Calculated properties

Within GGA-PBE, LiGaAsCl in I212121 (+2% biaxial strain in the (010) plane) (remark: doubtful) is found to have a longest Ga–X distance (X = first-shell neighbor) of 2.698 Å.